Computed values

r²SCAN gives Ti₂V₂C₃ (R-3m, #166) a density of 5.29 g/cm^3, a cohesive energy (E_coh) of 6.74 eV atom⁻¹ and a D(EF) of 0.271 per eV per atom. GGA-PBEsol gives Ac₃Bi₂Te (Immm, #71) a density of 8.88 g/cm^3, an energy above the convex hull of competing phases of -2 meV/atom and a D(EF) of 0.34 per eV per atom.